Q: What does DFT-PBEsol give for Ga3NiIr2Ti3 (P-62m)?
A: The lowest optical phonon frequency at Γ (imaginary shown as negative) is 102.2 cm^-1.